First-principles data

Q: What does rev-vdW-DF2//r2SCAN+rVV10 give for the reaction Hf(OCH3)* + CH3OH(g) → Hf(OCH3)2* + H* (on O) at a top Hf atom (originally bonded to 5 O) on amorphous HfO2 at zero adsorbate coverage (1.19 nm² cell) (remark: not checked against measurements; a state may be metastable; one patch of a glass that a learned potential made)?
A: The reaction energy for uptake of the ligand is -1.36 eV.